DFT results

[r²SCAN] Al₃In₂P₅ (112̄0) (No. 160), d_slab = 4.0 Å: electron affinity = 3.6 eV
[HSE] Ag₃K₃Sb₂ (No. 166), As_Sb center, 1 out of 8: unit-cell parameter a = 6.218 Å, lattice parameter c = 22.71 Å, ⟨d⟩ from the doped site to its 3 NNs = 2.567 Å, ΔV/V (per-atom volumes) = -1.240 %